DFT results

| crystal | space group | case | functional | remark | result |
|---|---|---|---|---|---|
| GaN | P63mc | Fe on Ga's site at the prismatic stacking fault on (11-20), with a shift of 1/2[1-101], charge 0 | HSE06 on r²SCAN geometries | not checked against measurements | segregation energy (on the site nearest the fault plane, negative if bound) -0.108 eV |
| wurtzite ZnO with Ga on 4.17% of the cation sites and compensating vacancies on 2.08% of the cation sites | - | stress-free, one quasi-random Zn45Ga2O48 cell, single domain | DFT-PBEsol | not checked against measurements | elastic constant C11 191 GPa; elastic constant C12 115 GPa; elastic constant C13 101 GPa; elastic constant C33 202 GPa; elastic constant C44 35 GPa |
| wurtzite AlN with B on 4.17% of the cation sites and Gd on 4.17% of the cation sites | - | stress-free, one quasi-random Al44B2Gd2N48 cell | DFT (LDA) | - | static permittivity perpendicular to c (at fixed strain) 8.79; static permittivity along c (at fixed strain) 10.16 |
| decomposition of surface-bound SiHCl to surface-bound SiH and chlorine adatom on Cu(111) | - | - | r²SCAN+rVV10//rev-vdW-DF2 | the same calculation in rev-vdW-DF2 missed its lab check | activation barrier from the adsorbed reactant 0.19 eV |
| H₂O₂ on unpassivated AlN(10-10) | - | molecularly adsorbed at 1.08 per nm² | rev-vdW-DF2//r²SCAN+rVV10 | not checked against measurements; at best metastable, as a reacted form is lower in r2SCAN+rVV10 | adsorption energy (negative if bound) -1.72 eV |
| a parallel bilayer of BN in Ab Ab stacking | - | at +4% biaxial strain, sites lettered from the bottom, anions in capitals | r²SCAN+rVV10 | not checked against measurements | energy relative to Ab Bc stacking 32.62 meV per unit cell; interlayer spacing between the facing atomic planes 3.622 Å |
| dried a-SiO₂ with strained, exposed Si atoms and 1.4 free OH groups per nm² | - | C atom (bonded to 3 H and C; one of 3 alike) of intact adsorbed tBuCOOH, coverage 0.69 × 10¹⁴ cm⁻² | PBEsol ΔSCF on r²SCAN+rVV10 geometries | its lab check passed, but had no case like this; one small patch, and a learned potential made the glass; the surface is metastable, as it has a lower form; at best metastable, as a reacted form is lower | core-level C 1s binding energy (from the vacuum level of the adsorbate-free surface, calibrated to one measured line) 291.16 eV |
| inward diffusion of F at the Mo(110) surface | - | the most weakly bound atom of an adsorbed layer of 5.3 F atoms/nm² (3 per cell), with the others left on the surface, from its most stable site on the surface to that 2.15 to 4.3 Å deep | RPBE on rescaled rev-vdW-DF2 geometries | not checked against measurements; the saddle leads to a state with another adatom moved | overall barrier (without zero-point energy) 5.93 eV |
| amorphous InGaZnO₄ quenched at 3 K/ps | - | O atom (bonded to 1 Ga and 3 Zn at 1.88 to 2.13 Å), no defects, quench #8 | LAK on r²SCAN geometries | such values missed their lab check; a learned potential made the glass | quadrupole coupling C_Q of ¹⁷O 2.22 MHz |
| gas-phase reaction Ga(SH)3 → Ga(SH)2 + SH | - | - | CCSD(T)//PBE0-D3(BJ) | not checked against measurements | bond dissociation enthalpy at 298 K 340.2 kJ/mol |
| reaction HMe-amd* → Me-amd* + H* on Ir(111) | - | HMe-amd: N,N'-dimethylacetamidine, Me-amd: N,N'-dimethylacetamidinate | harmonic transition-state theory on RPBE//rev-vdW-DF2 | - | log10 of the forward rate constant in s⁻¹ (200 °C) 11.4; log10 of the forward rate constant in s⁻¹ (300 °C) 11.9; log10 of the forward rate constant in s⁻¹ (400 °C) 12.3; log10 of the backward rate constant in s⁻¹ (300 °C, per site at unit coverages) 5.3; log10 of the reaction probability per collision from the gas (300 °C) -6.1 |
| H interstitial at Si₃N₄/polar GaN interfaces | - | in a-Si₃N₄, 0.9 Å from the Si₃N₄/GaN(000-1) interface (N face, interface 2), bound to 1 N for q = +1 and 1 Si for q = -1 | HISS | one site in one model; the same calculation in HSE06 missed its lab check | transition level above valence band of GaN (+1/-1) 3.47 eV |
| Si (silicon) | - | substitutional Mn dopant, charge -2, spin 5/2, about Td symmetry, nucleus: Si with 4 Si at 2.33 to 2.36 Å, 3.87 Å from the atom with the most spin, mean of 12 alike | DD-PBE0 on HSE06 geometries | - | net spin on the atom (in its Voronoi cell) 0.020 electrons |
| RhZn₁₃ | C2/m, No. 12 | DFT structure at the r2SCAN level, a axis longest and c shortest | HSE06 + Boltzmann transport with a constant mean free path | not checked against measurements | transverse orbital magnetoresistance Δρ/ρ (averaged over three axes, with field times mean free path at 100 T nm) 2.9 %; transverse orbital magnetoresistance Δρ/ρ (averaged over three axes, with field times mean free path at 1000 T nm) 53 %; longitudinal orbital magnetoresistance Δρ/ρ (averaged over three axes, with field times mean free path at 100 T nm) 1.3 %; longitudinal orbital magnetoresistance Δρ/ρ (averaged over three axes, with field times mean free path at 1000 T nm) 23 % |
| H2O adsorbed on Al-terminated Al3Ta(110) | - | - | RPBE//rev-vdW-DF2 | the same calculation in rev-vdW-DF2 missed its lab check on binding energies | harmonic free energy of adsorption at 10 Pa (200 °C) 0.82 eV; harmonic free energy of adsorption at 10 Pa (300 °C) 1.03 eV; harmonic free energy of adsorption at 10 Pa (400 °C) 1.24 eV |
| bare Co(0001) | - | surface Co atom (bonded to 9 Co, and to Mo of the adsorbate; 0.2 Å below the adsorbate-free surface's top heavy atom) beside the adsorbed product of the step MoCl4* → MoCl3* + Cl* (earlier: MoCl5 dissociates at its bond to Cl), coverage 1.19 per nm² | r²SCAN ΔSCF on r²SCAN+rVV10 geometries | its lab check passed, but had no case like this; its calibration, in a metal, may not carry over; the product may have lower forms; about the mean of a spin-split line | core-level Co 2p3/2 binding energy (from the Fermi level, calibrated to one measured line) 778.67 eV |